Simulation summary

* orthorhombic B6OsRe (Imm2, orthorhombic): PBE formation energy -0.2 eV per atom
* B2 BeFe, no spin: r2SCAN formation energy 0.3 eV per atom
* PbU2O4Cl4 (C2/m): r2SCAN+rVV10 formation energy -2.6 eV per atom
* monoclinic BrCl2La2 (C2/m, monoclinic): r2SCAN+rVV10 formation energy -2.1 eV per atom
* triclinic B2BaGeO6 (P1, triclinic): PBE formation energy -2.3 eV per atom
* orthorhombic InK2LiP2 (Ibam, orthorhombic): r2SCAN+rVV10 formation energy -0.6 eV per atom
* hexagonal Mn3P2Sc3Si (P-62m, hexagonal): r2SCAN formation energy -1.0 eV per atom
* In2HfI6 (P21/c): r2SCAN+rVV10 formation energy -0.8 eV per atom